Simulation summary

Calculations on the reaction Mo(NtBu)2(NMe2)2 → MoC12H30N4* (in which the surface's N-Si bond parts; Mo(NtBu)2(NMe2)2 = bis(tert-butylimido)bis(dimethylamido)molybdenum) on non-crystalline Si3N4 with 4.3 surface NH2 and 4.3 surface NH per square nanometer (supercell area of 2.33 nm²) with ωB97M-V//r2SCAN+rVV10 (remark: not checked against measurements; its edge-sharing tetrahedra may be unusually reactive; one patch of a glass that a learned potential made; other bonds change too; the slab has a lower form) yield a reaction energy (from the separated reactants to the adsorbed products, with the surface annealed) of -1.88 eV. With r2SCAN+rVV10, we obtain for the W/o-Hf0.5Zr0.5O2/W stack in short circuit ((001)-oriented Pca2_1 film, (110)-oriented metal) (8 cation planes thick, ordered alloy, bcc W strained to fit the film, abrupt single-domain model, polarization counted from cubic fluorite, with W in place of all the outermost cations and 1 O added for each outermost cation at its top interface, polarized toward the top interface, planes counted from the interface that the polarization points away from) (remark: not checked against measurements) an out-of-plane polar cation-anion offset in cation plane 8 of 0.37 Å.